Relaxed structures from a DFT study of Ru on Zn's site in MgZn3Se4 (P-43m)

They can include metastable forms and reference structures, such as a clean host or a free molecule. Learned potentials proposed many of the starting structures, and made any amorphous part.

A periodic cell (Mg6RuSe24Zn17, charge +1, net moment 3 μB), relaxed in HSE06:
48
Lattice="-5.7376 -5.7376 5.7376 -5.7376 5.7376 5.7376 -5.7376 0 -11.4751" pbc="T T T"
Se -7.195 -1.434 -9.991
Se -9.98 -1.445 -7.219
Se -7.283 1.603 -7.184
Zn -8.498 -2.811 -5.837
Mg -5.713 0.068 -5.768
Mg -11.5 -5.67 -5.706
Zn -8.719 2.928 -5.638
Se -9.933 -4.137 -4.29
Se -7.155 -1.443 -4.312
Se -10.047 1.418 -4.244
Ru -11.479 -2.863 -2.867
Zn -8.576 -0.031 -2.901
Zn -2.869 -0.032 -2.869
Zn -11.476 2.879 -2.869
Zn -5.768 2.863 -2.869
Se -7.158 -4.257 -1.462
Se -4.263 -1.481 -1.459
Se -12.906 1.42 -1.494
Se -7.234 1.451 -1.478
Se -10.02 4.305 -1.485
Se -9.934 -1.591 -1.447
Mg -11.47 -0.053 -0.007
Mg -5.749 -0.011 -0.02
Zn -8.622 2.875 -0.018
Zn -8.512 -2.942 0.098
Se -10.003 1.441 1.431
Se -10.01 -4.272 1.495
Se -7.177 -1.458 1.493
Se -12.973 -1.446 1.483
Se -4.318 1.478 1.461
Se -7.215 4.254 1.46
Zn -2.894 0.037 2.827
Zn -11.435 2.867 2.842
Zn -5.709 -2.874 2.867
Zn -14.319 0.04 2.909
Zn -8.608 0.002 2.869
Zn -5.779 2.863 2.893
Se -7.203 -4.272 4.242
Se -10.04 -1.458 4.246
Se -7.211 1.438 4.307
Se -4.326 4.293 4.311
Zn -8.703 -2.944 5.636
Mg -5.747 -0.056 5.748
Mg -11.469 -0.011 5.759
Zn -8.593 2.875 5.753
Se -7.287 -1.595 7.189
Se -9.981 1.451 7.215
Zn -8.641 -0.03 8.639

A periodic cell (Mg6RuSe24Zn17, charge +1, net moment 1 μB), relaxed in HSE06 with forces of up to 0.11 eV/Å left:
48
Lattice="-5.7376 -5.7376 5.7376 -5.7376 5.7376 5.7376 -5.7376 0 -11.4751" pbc="T T T"
Se -7.208 -1.454 -9.998
Se -10.007 -1.467 -7.202
Se -7.296 1.554 -7.24
Zn -8.513 -2.803 -5.787
Mg -5.718 0.064 -5.791
Mg -11.498 -5.674 -5.683
Mg -11.48 -0.046 -5.705
Zn -8.703 2.935 -5.688
Se -7.136 -1.435 -4.306
Se -10.028 1.451 -4.266
Se -9.916 -4.188 -4.232
Se -12.968 -1.536 -4.162
Ru -11.478 -2.925 -2.873
Zn -8.553 0.008 -2.936
Zn -2.869 -0.008 -2.869
Zn -11.476 2.88 -2.869
Zn -5.743 2.863 -2.856
Zn -14.403 0.011 -2.802
Se -9.994 -1.54 -1.573
Se -7.148 -4.268 -1.467
Se -4.259 -1.473 -1.468
Se -12.925 1.453 -1.471
Se -7.229 1.46 -1.478
Se -10.008 4.284 -1.477
Zn -8.557 -2.925 0.016
Mg -11.477 -0.045 -0.03
Mg -5.755 -0.014 -0.025
Zn -8.618 2.869 -0.004
Se -10.007 1.427 1.432
Se -10.011 -4.26 1.464
Se -12.945 -1.469 1.467
Se -7.214 -1.467 1.455
Se -4.327 1.468 1.467
Se -7.219 4.263 1.469
Zn -2.929 -0.007 2.815
Zn -11.43 2.863 2.842
Zn -5.734 -2.873 2.856
Zn -14.283 -0.008 2.924
Zn -8.608 -0.002 2.869
Zn -5.783 2.862 2.893
Se -7.203 -4.258 4.274
Se -10.004 -1.466 4.282
Se -7.206 1.427 4.304
Se -4.343 4.303 4.307
Zn -8.658 -2.923 5.72
Zn -8.595 2.869 5.74
Mg -11.462 -0.014 5.764
Se -9.988 1.463 7.214

A periodic cell (Mg6RuSe24Zn17, charge +4, net moment 2 μB), relaxed in DD-RSH-CAM with forces of up to 0.15 eV/Å left:
48
Lattice="-5.7376 -5.7376 5.7376 -5.7376 5.7376 5.7376 -5.7376 0 -11.4751" pbc="T T T"
Se -7.114 1.579 -7.311
Zn -8.469 -2.703 -5.878
Mg -5.626 -0.041 -5.677
Zn -8.742 3.032 -5.605
Se -7.171 -1.466 -4.274
Se -10.025 1.438 -4.29
Se -12.911 4.241 -4.283
Se -10.114 -4.143 -4.151
Se -12.867 -1.572 -4.161
Zn -8.456 0.133 -2.999
Ru -11.483 -2.848 -2.86
Zn -2.868 -0.031 -2.868
Zn -11.473 2.858 -2.872
Zn -5.737 2.865 -2.795
Se -10.09 -1.57 -1.571
Se -7.173 -4.238 -1.492
Se -4.266 -1.451 -1.455
Se -12.925 1.443 -1.452
Se -10.04 4.241 -1.455
Se -7.213 1.454 -1.425
Mg -0.114 -0.038 -0.059
Mg -5.723 -0.008 -0.013
Zn -8.601 2.862 0.035
Mg -11.535 0.045 0.077
Zn -8.463 -3.034 0.157
Se -7.199 -1.434 1.44
Se -9.99 1.425 1.445
Se -10.042 -4.253 1.504
Se -12.929 -1.461 1.49
Se -4.302 1.497 1.491
Se -7.211 4.285 1.455
Zn -2.982 -0.124 2.676
Zn -5.737 -2.87 2.793
Zn -8.608 -0.02 2.868
Zn -11.38 2.862 2.859
Zn -5.832 2.861 2.875
Zn -14.23 -0.125 3.063
Se -7.171 -4.251 4.233
Se -4.288 -1.459 4.251
Se -10.018 -1.432 4.297
Se -7.223 1.425 4.291
Se -4.313 4.274 4.275
Zn -8.754 -3.034 5.577
Mg -5.686 0.043 5.663
Zn -8.613 2.863 5.7
Mg -11.494 -0.007 5.751
Se -10.001 1.455 7.161
Zn -8.76 0.132 8.736

A periodic cell (Mg6RuSe24Zn17, charge +1, net moment 1 μB), relaxed in DD-RSH-CAM:
48
Lattice="-5.7376 -5.7376 5.7376 -5.7376 5.7376 5.7376 -5.7376 0 -11.4751" pbc="T T T"
Se -7.2 -1.43 -9.999
Se -7.292 1.564 -7.182
Zn -8.509 -2.795 -5.811
Mg -5.716 0.063 -5.774
Mg -11.499 -5.677 -5.7
Mg -11.476 -0.043 -5.703
Zn -8.706 2.945 -5.664
Se -9.914 -4.188 -4.296
Se -7.139 -1.429 -4.314
Se -10.044 1.448 -4.265
Se -12.91 -1.552 -4.154
Ru -11.476 -2.993 -2.877
Zn -8.576 -0.001 -2.933
Zn -2.868 -0.004 -2.868
Zn -11.475 2.89 -2.869
Zn -14.383 0.005 -2.803
Zn -5.734 2.86 -2.849
Se -10.057 -1.559 -1.579
Se -7.145 -4.269 -1.467
Se -4.269 -1.467 -1.463
Se -12.908 1.449 -1.474
Se -7.226 1.444 -1.473
Se -10.015 4.308 -1.474
Zn -8.577 -2.919 -0.007
Mg -11.482 -0.042 -0.031
Mg -5.751 -0.013 -0.022
Zn -8.616 2.873 -0.008
Se -7.215 -1.466 1.436
Se -10.009 1.418 1.419
Se -10.011 -4.262 1.463
Se -12.93 -1.458 1.469
Se -4.331 1.467 1.466
Se -7.209 4.268 1.463
Zn -5.742 -2.873 2.849
Zn -2.922 0.008 2.835
Zn -11.429 2.863 2.834
Zn -14.287 0.004 2.906
Zn -8.608 -0.011 2.868
Zn -5.784 2.861 2.901
Se -7.202 -4.259 4.277
Se -10.004 -1.465 4.301
Se -4.283 -1.453 4.273
Se -7.207 1.418 4.318
Se -4.341 4.308 4.314
Zn -8.64 -2.917 5.742
Zn -8.598 2.874 5.744
Mg -11.466 -0.011 5.761
Se -9.992 1.449 7.209

A periodic cell (Mg6RuSe24Zn17, charge -1, net moment 3 μB), relaxed in DD-RSH-CAM:
48
Lattice="-5.7376 -5.7376 5.7376 -5.7376 5.7376 5.7376 -5.7376 0 -11.4751" pbc="T T T"
Zn -8.626 -0.01 -8.561
Se -10.032 -1.484 -7.164
Se -7.259 1.415 -7.159
Mg -5.752 0.014 -5.76
Zn -8.629 2.834 -5.751
Mg -11.465 -5.723 -5.713
Zn -8.588 -2.9 -5.725
Mg -11.496 -0.014 -5.711
Se -9.954 -4.324 -4.316
Se -7.178 -1.461 -4.278
Se -10.029 1.452 -4.258
Ru -11.476 -2.866 -2.871
Zn -5.746 -2.871 -2.864
Zn -8.593 -0.003 -2.854
Zn -2.87 0.001 -2.869
Zn -11.476 2.871 -2.868
Se -7.195 -4.289 -1.459
Se -4.28 -1.457 -1.452
Se -12.923 1.454 -1.479
Se -7.171 1.483 -1.471
Se -10.007 4.289 -1.468
Se -9.946 -1.415 -1.419
Zn -8.588 -2.84 -0.01
Mg -11.46 -0.015 -0.025
Mg -5.745 0.003 0.002
Zn -8.611 2.869 -0.015
Se -9.994 -4.288 1.436
Se -12.922 -1.487 1.428
Se -7.181 -1.455 1.487
Se -1.471 -1.449 1.469
Se -4.282 1.447 1.459
Se -10.024 1.47 1.457
Se -7.199 4.279 1.453
Zn -11.461 -2.874 2.826
Zn -14.325 -0.01 2.824
Zn -5.754 -2.873 2.911
Zn -8.608 0.013 2.868
Zn -5.731 2.866 2.863
Se -7.221 -4.288 4.301
Se -10.036 -1.453 4.251
Se -7.193 1.469 4.278
Se -4.3 4.277 4.279
Zn -8.627 -2.84 5.745
Mg -11.472 0.003 5.737
Zn -8.603 2.869 5.75
Se -7.272 -1.416 7.158
Se -10.044 1.484 7.208
Zn -8.622 -0.002 8.593

A periodic cell (Mg6RuSe24Zn17, charge -2, net moment 2 μB), relaxed in DD-RSH-CAM:
48
Lattice="-5.7376 -5.7376 5.7376 -5.7376 5.7376 5.7376 -5.7376 0 -11.4751" pbc="T T T"
Se -7.276 1.41 -7.238
Mg -5.752 0.053 -5.804
Zn -8.59 2.85 -5.79
Mg -11.497 -5.679 -5.69
Zn -8.573 -2.876 -5.697
Se -9.898 -4.351 -4.326
Se -7.168 -1.415 -4.288
Se -9.99 1.482 -4.281
Ru -11.668 -2.941 -3.19
Zn -2.875 -0.011 -2.925
Zn -11.469 2.881 -2.904
Zn -8.635 -0.025 -2.839
Se -10.068 -1.531 -1.571
Se -7.171 -4.273 -1.462
Se -4.28 -1.465 -1.489
Se -12.9 1.509 -1.45
Se -7.166 1.483 -1.521
Se -9.997 4.298 -1.487
Zn -8.628 -2.809 -0.071
Mg -11.428 -0.041 -0.087
Mg -5.731 0.02 -0.036
Zn -8.582 2.869 -0.048
Se -10.001 -4.266 1.403
Se -12.892 -1.482 1.398
Se -7.22 -1.42 1.431
Se -10.02 1.473 1.399
Se -7.172 4.297 1.389
Se -1.507 -1.459 1.469
Se -4.3 1.399 1.492
Zn -14.271 -0.012 2.829
Zn -11.48 2.86 2.831
Zn -5.715 2.897 2.833
Zn -5.845 -2.869 2.881
Zn -11.387 -2.786 2.858
Zn -8.696 -0.031 2.887
Zn -2.985 -0.09 2.975
Se -7.251 -4.324 4.246
Se -7.213 1.493 4.206
Se -9.919 -1.548 4.312
Se -4.316 4.294 4.296
Se -4.376 -1.541 4.364
Mg -11.379 -0.04 5.648
Mg -5.767 0.069 5.736
Zn -8.607 2.847 5.73
Zn -7.733 -3.557 6.638
Se -7.373 -1.16 7.113
Se -10.096 1.52 7.194
Zn -8.679 0.096 8.663

A periodic cell (Mg6RuSe24Zn17, charge -4), relaxed in DD-RSH-CAM:
48
Lattice="-5.7376 -5.7376 5.7376 -5.7376 5.7376 5.7376 -5.7376 0 -11.4751" pbc="T T T"
Zn -8.638 0.012 -8.542
Se -7.197 1.585 -7.375
Mg -5.817 0.099 -5.927
Zn -8.671 2.818 -5.888
Zn -8.588 -2.842 -5.702
Mg -11.631 -5.235 -5.394
Mg -11.115 -0.896 -5.04
Se -7.129 -1.366 -4.311
Se -10.021 1.392 -4.339
Se -9.718 -4.274 -4.167
Ru -11.594 -2.875 -3.488
Zn -2.868 -0.029 -3.033
Zn -11.481 2.828 -2.988
Zn -8.635 -0.011 -2.845
Zn -14.604 0.153 -2.602
Se -10.138 -1.573 -1.721
Se -4.247 -1.471 -1.517
Se -7.139 1.474 -1.526
Se -10.012 4.267 -1.517
Se -12.886 1.528 -1.431
Zn -8.674 -2.8 -0.185
Mg -11.428 -0.092 -0.149
Zn -8.601 2.848 -0.07
Mg -5.681 0.026 -0.028
Se -10.022 -4.285 1.309
Se -12.896 -1.531 1.344
Se -7.282 -1.382 1.344
Se -1.485 -1.436 1.446
Se -10.029 1.44 1.378
Se -7.157 4.223 1.374
Se -4.345 1.468 1.517
Zn -11.378 -2.807 2.794
Zn -5.894 -2.809 2.831
Zn -11.474 2.869 2.806
Zn -14.189 -0.073 2.855
Zn -8.622 0.047 2.929
Zn -5.77 2.876 3.004
Se -7.298 -4.321 4.096
Se -9.943 -1.522 4.24
Se -4.296 -1.52 4.223
Se -12.827 1.443 4.31
Se -7.119 1.35 4.352
Se -4.526 4.41 4.522
Mg -11.317 -0.062 5.716
Zn -8.526 2.803 5.701
Zn -7.802 -3.41 6.551
Se -10.108 1.587 7.195
Se -7.675 -1.094 7.291

A periodic cell (Mg6RuSe24Zn17, charge -3, net moment 1 μB), relaxed in DD-RSH-CAM:
48
Lattice="-5.7376 -5.7376 5.7376 -5.7376 5.7376 5.7376 -5.7376 0 -11.4751" pbc="T T T"
Zn -8.696 -0.042 -8.479
Se -7.237 1.532 -7.334
Mg -5.803 0.088 -5.904
Zn -8.623 2.871 -5.853
Zn -8.606 -2.853 -5.65
Mg -11.579 -0.042 -5.629
Mg -11.623 -5.331 -5.44
Se -7.134 -1.385 -4.306
Se -10.008 1.475 -4.313
Se -9.695 -4.411 -4.195
Ru -11.593 -3.001 -3.505
Zn -2.868 -0.05 -3.044
Zn -8.671 -0.054 -2.875
Zn -11.481 2.875 -2.928
Zn -14.519 0.143 -2.673
Se -10.143 -1.612 -1.725
Se -4.261 -1.466 -1.529
Se -7.173 1.44 -1.543
Se -9.986 4.264 -1.482
Se -12.905 1.549 -1.41
Zn -8.669 -2.811 -0.173
Mg -11.435 -0.102 -0.165
Zn -8.593 2.805 -0.057
Mg -5.707 0.018 -0.043
Se -10.014 -4.292 1.321
Se -12.838 -1.548 1.383
Se -7.256 -1.414 1.363
Se -10.037 1.409 1.384
Se -7.154 4.207 1.366
Se -1.526 -1.443 1.488
Se -4.331 1.422 1.52
Zn -11.35 -2.853 2.845
Zn -5.879 -2.845 2.846
Zn -11.474 2.85 2.804
Zn -14.127 -0.117 2.906
Zn -8.678 -0.045 2.887
Zn -5.693 2.923 2.931
Se -7.284 -4.361 4.093
Se -9.909 -1.571 4.304
Se -12.818 1.442 4.32
Se -7.21 1.452 4.251
Se -4.399 -1.526 4.363
Se -4.464 4.416 4.464
Mg -11.323 -0.073 5.709
Zn -8.59 2.861 5.731
Zn -7.804 -3.465 6.512
Se -10.082 1.553 7.202
Se -7.454 -1.145 7.325

A periodic cell (Mg6RuSe24Zn17, net moment 2 μB), relaxed in DD-RSH-CAM:
48
Lattice="-5.7376 -5.7376 5.7376 -5.7376 5.7376 5.7376 -5.7376 0 -11.4751" pbc="T T T"
Se -7.188 -1.418 -9.996
Zn -8.602 0.065 -8.598
Se -9.982 -1.439 -7.202
Se -7.255 1.573 -7.154
Zn -8.519 -2.852 -5.807
Mg -5.743 0.064 -5.768
Mg -11.473 -5.673 -5.707
Zn -8.698 2.886 -5.669
Se -9.96 -4.168 -4.323
Se -7.154 -1.446 -4.303
Se -10.052 1.407 -4.243
Ru -11.479 -2.851 -2.868
Zn -8.608 -0.067 -2.863
Zn -2.87 -0.023 -2.869
Zn -11.475 2.876 -2.869
Zn -5.774 2.865 -2.89
Se -7.166 -4.274 -1.454
Se -12.9 1.409 -1.494
Se -7.221 1.446 -1.477
Se -10.027 4.32 -1.478
Se -9.954 -1.563 -1.405
Se -4.274 -1.468 -1.444
Mg -11.46 -0.057 -0.015
Mg -5.754 -0.005 -0.011
Zn -8.625 2.878 -0.029
Zn -8.533 -2.906 0.072
Se -10.018 1.447 1.429
Se -7.204 4.267 1.445
Se -10.012 -4.283 1.48
Se -7.164 -1.455 1.501
Se -12.971 -1.442 1.465
Se -4.312 1.462 1.453
Zn -5.702 -2.873 2.889
Zn -8.608 0.013 2.868
Zn -14.349 0.065 2.86
Zn -11.453 2.868 2.855
Zn -5.762 2.865 2.882
Se -10.052 -1.453 4.239
Se -7.202 -4.283 4.257
Se -7.197 1.445 4.309
Se -4.326 4.291 4.303
Zn -8.683 -2.908 5.663
Mg -11.464 -0.004 5.75
Mg -5.758 -0.06 5.756
Zn -8.59 2.878 5.765
Se -7.265 -1.567 7.147
Se -9.993 1.445 7.212
Zn -8.607 -0.066 8.602

A periodic cell (Mg6RuSe24Zn17, net moment 4 μB), relaxed in DD-RSH-CAM:
48
Lattice="-5.7376 -5.7376 5.7376 -5.7376 5.7376 5.7376 -5.7376 0 -11.4751" pbc="T T T"
Se -7.201 -1.448 -10.008
Se -10.023 -1.477 -7.181
Se -7.282 1.43 -7.156
Zn -8.554 -2.866 -5.767
Mg -11.476 -5.725 -5.726
Mg -5.739 0.012 -5.747
Zn -8.662 2.871 -5.709
Se -9.934 -4.305 -4.317
Se -7.174 -1.462 -4.275
Se -10.037 1.442 -4.259
Ru -11.477 -2.858 -2.868
Zn -8.58 0.005 -2.876
Zn -2.87 -0.01 -2.869
Zn -11.476 2.877 -2.869
Zn -5.741 2.864 -2.889
Se -7.186 -4.28 -1.454
Se -12.916 1.443 -1.478
Se -7.189 1.474 -1.47
Se -10.015 4.29 -1.467
Se -4.272 -1.458 -1.449
Se -9.928 -1.432 -1.409
Zn -8.56 -2.879 0.043
Mg -11.468 -0.011 -0.001
Mg -5.749 -0.001 -0.006
Zn -8.615 2.87 -0.015
Se -12.932 -1.478 1.444
Se -7.206 4.279 1.45
Se -10.01 -4.285 1.454
Se -7.179 -1.449 1.489
Se -10.019 1.463 1.454
Se -4.29 1.457 1.454
Zn -5.736 -2.874 2.888
Zn -14.312 -0.011 2.87
Zn -8.608 0.013 2.869
Zn -2.903 -0.012 2.867
Zn -11.46 2.866 2.875
Zn -5.753 2.866 2.862
Se -10.038 -1.448 4.249
Se -7.204 -4.285 4.284
Se -7.196 1.463 4.282
Se -4.305 4.276 4.276
Zn -8.656 -2.88 5.693
Mg -11.468 -0.001 5.745
Mg -5.749 -0.011 5.74
Zn -8.599 2.87 5.75
Se -7.289 -1.433 7.147
Se -10.025 1.474 7.207
Zn -8.636 0.005 8.614

A periodic cell (Mg6RuSe24Zn17, charge +2, net moment 2 μB), relaxed in DD-RSH-CAM:
48
Lattice="-5.7376 -5.7376 5.7376 -5.7376 5.7376 5.7376 -5.7376 0 -11.4751" pbc="T T T"
Se -7.197 -1.448 -10.001
Se -7.305 1.602 -7.271
Zn -8.489 -2.767 -5.82
Mg -5.689 0.072 -5.798
Mg -11.523 -5.666 -5.675
Mg -11.479 -0.049 -5.708
Zn -8.725 2.972 -5.657
Se -7.124 -1.41 -4.332
Se -10.047 1.442 -4.28
Se -9.894 -4.149 -4.2
Se -12.989 -1.575 -4.12
Zn -8.523 0.053 -2.973
Ru -11.479 -2.935 -2.883
Zn -2.866 -0.015 -2.867
Zn -11.476 2.882 -2.87
Zn -14.441 0.061 -2.762
Zn -5.73 2.86 -2.839
Se -9.985 -1.589 -1.613
Se -4.266 -1.469 -1.466
Se -12.907 1.444 -1.459
Se -7.223 1.453 -1.464
Se -10.018 4.288 -1.472
Zn -8.523 -2.973 0.048
Mg -11.48 -0.049 -0.028
Mg -5.751 -0.02 -0.03
Zn -8.615 2.869 0.007
Se -7.212 -1.459 1.44
Se -10.007 1.405 1.413
Se -10.019 -4.266 1.468
Se -12.926 -1.466 1.462
Se -4.35 1.47 1.473
Se -7.21 4.267 1.466
Zn -5.746 -2.87 2.839
Zn -2.962 -0.038 2.777
Zn -11.411 2.868 2.822
Zn -8.609 -0.012 2.868
Zn -5.803 2.865 2.913
Zn -14.243 -0.047 2.966
Se -7.192 -4.262 4.273
Se -10.008 -1.459 4.296
Se -4.286 -1.459 4.28
Se -7.209 1.405 4.323
Se -12.862 1.472 4.264
Se -4.359 4.325 4.332
Zn -8.694 -2.969 5.688
Zn -8.599 2.871 5.729
Mg -11.465 -0.018 5.769
Se -9.997 1.461 7.201

A periodic cell (Mg6RuSe24Zn17, charge +2), relaxed in DD-RSH-CAM with forces of up to 0.22 eV/Å left:
48
Lattice="-5.7376 -5.7376 5.7376 -5.7376 5.7376 5.7376 -5.7376 0 -11.4751" pbc="T T T"
Se -7.157 1.545 -7.272
Zn -8.56 -2.773 -5.788
Mg -11.449 0.006 -5.754
Mg -5.672 0.004 -5.737
Zn -8.656 2.963 -5.687
Se -7.171 -1.444 -4.299
Se -10.012 1.463 -4.299
Se -10.064 -4.189 -4.198
Se -12.894 -1.538 -4.186
Zn -8.548 0.049 -2.957
Ru -11.48 -2.851 -2.863
Zn -2.87 -0.016 -2.869
Zn -11.476 2.869 -2.868
Zn -14.405 0.05 -2.781
Zn -5.741 2.869 -2.833
Se -7.165 -4.263 -1.475
Se -10.062 -1.538 -1.55
Se -4.271 -1.463 -1.459
Se -7.217 1.441 -1.462
Se -10.019 4.255 -1.458
Se -12.941 1.465 -1.437
Zn -8.549 -2.962 0.049
Mg -11.505 0.006 0.016
Mg -5.742 -0.013 -0.015
Mg -0.068 0.005 0.001
Zn -8.599 2.855 0.01
Se -7.211 -1.464 1.438
Se -10.002 1.425 1.44
Se -10.026 -4.265 1.482
Se -12.942 -1.439 1.482
Se -4.31 1.474 1.474
Se -7.207 4.273 1.46
Zn -5.735 -2.869 2.832
Zn -2.912 -0.036 2.768
Zn -11.422 2.867 2.846
Zn -8.607 -0.023 2.868
Zn -5.791 2.867 2.889
Zn -14.303 -0.034 2.97
Se -7.188 -4.265 4.255
Se -10.005 -1.462 4.299
Se -4.274 -1.44 4.257
Se -7.212 1.426 4.296
Se -4.309 4.294 4.3
Zn -8.665 -2.962 5.685
Zn -8.615 2.856 5.725
Mg -11.475 -0.012 5.753
Se -9.998 1.442 7.197
Se -7.196 4.254 7.196

A periodic cell (Mg6RuSe24Zn17, charge +1, net moment 3 μB), relaxed in DD-RSH-CAM with forces of up to 0.15 eV/Å left:
48
Lattice="-5.7376 -5.7376 5.7376 -5.7376 5.7376 5.7376 -5.7376 0 -11.4751" pbc="T T T"
Se -7.186 -1.425 -9.997
Se -9.986 -1.438 -7.209
Se -7.271 1.604 -7.181
Zn -8.498 -2.814 -5.835
Mg -5.715 0.071 -5.772
Mg -11.497 -5.668 -5.702
Mg -11.485 -0.061 -5.721
Zn -8.72 2.926 -5.64
Se -9.946 -4.137 -4.294
Se -7.143 -1.436 -4.321
Se -10.055 1.409 -4.25
Ru -11.48 -2.865 -2.868
Zn -8.58 -0.036 -2.901
Zn -2.869 -0.029 -2.869
Zn -11.475 2.879 -2.869
Zn -5.768 2.863 -2.87
Zn -14.374 -0.035 -2.834
Se -7.154 -4.264 -1.459
Se -12.897 1.411 -1.488
Se -7.23 1.44 -1.475
Se -10.028 4.315 -1.478
Se -9.947 -1.592 -1.443
Se -4.272 -1.47 -1.449
Mg -11.469 -0.058 -0.012
Mg -5.749 -0.008 -0.018
Zn -8.621 2.876 -0.02
Zn -8.513 -2.94 0.095
Se -10.015 1.432 1.416
Se -10.019 -4.279 1.486
Se -7.17 -1.45 1.488
Se -12.967 -1.44 1.473
Se -4.323 1.471 1.458
Se -7.205 4.265 1.45
Zn -2.891 0.04 2.83
Zn -11.434 2.867 2.842
Zn -5.708 -2.875 2.868
Zn -14.322 0.043 2.905
Zn -8.609 0.008 2.868
Zn -5.781 2.863 2.894
Se -7.193 -4.28 4.251
Se -10.046 -1.45 4.252
Se -7.2 1.428 4.322
Se -4.338 4.3 4.318
Zn -8.702 -2.943 5.639
Mg -11.469 -0.008 5.757
Zn -8.593 2.875 5.755
Se -7.276 -1.596 7.186
Se -9.986 1.44 7.211

A periodic cell (Mg6RuSe24Zn17, charge +1, net moment 5 μB), relaxed in DD-RSH-CAM:
48
Lattice="-5.7376 -5.7376 5.7376 -5.7376 5.7376 5.7376 -5.7376 0 -11.4751" pbc="T T T"
Se -7.2 -1.457 -10.009
Se -10.018 -1.469 -7.192
Se -7.248 1.447 -7.178
Zn -8.541 -2.83 -5.786
Mg -5.71 0.001 -5.731
Zn -8.675 2.908 -5.689
Se -9.97 -4.286 -4.293
Se -7.172 -1.466 -4.278
Se -10.033 1.445 -4.271
Ru -11.478 -2.862 -2.866
Zn -8.559 0.024 -2.91
Zn -2.869 -0.014 -2.869
Zn -11.476 2.877 -2.869
Zn -5.744 2.864 -2.866
Se -7.18 -4.269 -1.463
Se -12.92 1.446 -1.467
Se -7.201 1.461 -1.467
Se -10.016 4.282 -1.466
Se -9.965 -1.451 -1.44
Se -4.267 -1.456 -1.45
Mg -11.482 0.002 0.019
Mg -5.744 -0.003 -0.011
Mg -0.03 0.002 -0.004
Zn -8.611 2.868 -0.008
Zn -8.544 -2.912 0.061
Se -10.01 1.454 1.45
Se -10.016 -4.275 1.465
Se -12.936 -1.47 1.456
Se -7.185 -1.447 1.474
Se -4.297 1.468 1.462
Se -7.21 4.28 1.45
Zn -2.919 -0.027 2.824
Zn -5.733 -2.873 2.865
Zn -14.297 -0.025 2.913
Zn -8.608 0.005 2.868
Zn -11.437 2.867 2.869
Zn -5.777 2.865 2.867
Se -7.198 -4.275 4.273
Se -10.032 -1.446 4.264
Se -7.205 1.454 4.287
Se -4.308 4.273 4.278
Zn -8.672 -2.912 5.674
Mg -11.473 -0.002 5.75
Mg -5.735 0.002 5.72
Zn -8.603 2.867 5.743
Se -7.252 -1.452 7.178
Se -10.014 1.462 7.204
Zn -8.657 0.024 8.647

A periodic cell (Mg6RuSe24Zn17, charge +3, net moment 3 μB), relaxed in DD-RSH-CAM:
48
Lattice="-5.7376 -5.7376 5.7376 -5.7376 5.7376 5.7376 -5.7376 0 -11.4751" pbc="T T T"
Se -7.261 1.605 -7.312
Zn -8.457 -2.748 -5.846
Mg -5.656 0.048 -5.787
Mg -11.466 -0.036 -5.737
Zn -8.753 2.993 -5.64
Se -7.113 -1.427 -4.33
Se -10.039 1.426 -4.285
Se -12.927 4.266 -4.268
Se -9.945 -4.136 -4.163
Se -12.986 -1.588 -4.123
Zn -8.459 0.095 -3.008
Ru -11.476 -2.884 -2.876
Zn -2.865 -0.026 -2.872
Zn -11.471 2.867 -2.874
Zn -5.729 2.858 -2.835
Se -9.974 -1.596 -1.617
Se -4.259 -1.468 -1.466
Se -12.907 1.429 -1.463
Se -7.211 1.456 -1.454
Se -10.018 4.266 -1.478
Mg -11.487 -0.035 -0.006
Mg -5.74 -0.023 -0.032
Mg -0.076 0.049 0.042
Zn -8.609 2.863 0.013
Zn -8.462 -3.022 0.106
Se -7.198 -1.451 1.444
Se -9.997 1.4 1.412
Se -10.021 -4.265 1.473
Se -12.925 -1.477 1.452
Se -4.345 1.475 1.481
Se -7.211 4.268 1.458
Zn -2.995 -0.096 2.723
Zn -5.742 -2.875 2.827
Zn -11.382 2.864 2.824
Zn -8.605 -0.017 2.865
Zn -5.825 2.861 2.904
Zn -14.209 -0.096 3.006
Se -12.862 1.477 4.247
Se -7.186 -4.262 4.259
Se -4.282 -1.473 4.282
Se -10.015 -1.45 4.285
Se -7.212 1.399 4.316
Se -4.364 4.311 4.321
Zn -8.748 -3.019 5.622
Zn -8.599 2.863 5.715
Mg -11.471 -0.021 5.763
Se -10.001 1.462 7.183
Zn -8.754 0.098 8.736

A periodic cell (Mg6RuSe24Zn17, charge +3, net moment 1 μB), relaxed in DD-RSH-CAM:
48
Lattice="-5.7376 -5.7376 5.7376 -5.7376 5.7376 5.7376 -5.7376 0 -11.4751" pbc="T T T"
Se -7.149 1.554 -7.323
Zn -8.519 -2.745 -5.839
Mg -5.652 -0.006 -5.722
Zn -8.692 2.993 -5.647
Se -7.166 -1.46 -4.302
Se -10.023 1.445 -4.306
Se -12.919 4.244 -4.29
Se -10.07 -4.179 -4.151
Se -12.886 -1.554 -4.141
Zn -8.5 0.086 -2.996
Ru -11.477 -2.865 -2.866
Zn -2.866 -0.03 -2.873
Zn -11.472 2.863 -2.874
Zn -14.445 0.084 -2.753
Zn -5.735 2.864 -2.818
Se -10.064 -1.548 -1.599
Se -7.163 -4.253 -1.483
Se -4.265 -1.465 -1.461
Se -7.216 1.441 -1.459
Se -10.026 4.245 -1.456
Se -12.925 1.449 -1.442
Mg -11.513 0.008 0.047
Mg -5.731 -0.011 -0.025
Mg -0.083 -0.004 -0.023
Zn -8.595 2.851 0.015
Zn -8.498 -3.01 0.109
Se -7.201 -1.45 1.434
Se -9.992 1.419 1.438
Se -10.031 -4.267 1.492
Se -12.937 -1.454 1.491
Se -4.306 1.484 1.474
Se -7.207 4.271 1.453
Zn -2.939 -0.077 2.714
Zn -5.735 -2.876 2.808
Zn -11.398 2.862 2.844
Zn -8.604 -0.028 2.865
Zn -5.808 2.862 2.883
Zn -14.27 -0.073 3.015
Se -7.178 -4.267 4.237
Se -4.274 -1.455 4.24
Se -10.009 -1.449 4.296
Se -7.214 1.418 4.29
Se -4.31 4.281 4.294
Zn -8.708 -3.008 5.619
Mg -5.701 0.004 5.685
Zn -8.612 2.85 5.712
Mg -11.479 -0.011 5.755
Se -9.992 1.442 7.186
